| Crystal | Case | Theory | Remark | In–O distance (attacked atom to leaving atom) [Å] | In–H attack distance (target atom to the attacking atom of the molecule) [Å] | Distance between the attacking H of the molecule and the transferred H [Å] | Internuclear distance r from the migrating H to the leaving-group O [Å] |
|---|---|---|---|---|---|---|---|
| amorphous InGaZnO4 network | reaction In-O + H2 → In-H + H-O of one molecule with one In-O bond, at one 2.2 Å bond picked for a low transition state, with the attacked In bonded to 5 O, and the leaving O to 2 Zn and 2 In at angles of 103°, 104° and 105° to the bond, in the product | r2SCAN+rVV10 | a learned potential made the glass; other bonds change too; reducing the cations instead may be far more favourable | 3.89 | 1.86 | 3.35 | 0.98 |